DFT results

Task: estimate the DFT (r2SCAN) result for CaZr4N5 [No. 71].
Answer: calculated energy band gap 0.0 eV

Task: estimate the r2SCAN+rVV10 result for Hg3In4I4 [No. 2].
Answer: calculated energy band gap 0.6 eV

Task: estimate the DFT (r2SCAN) result for Sr2Mg3In [No. 166].
Answer: calculated energy band gap 0.0 eV

Q: What does hybrid DFT (HSE06) give for Ba3GaS4Cl [No. 62]?
A: The calculated energy band gap is 4.2 eV.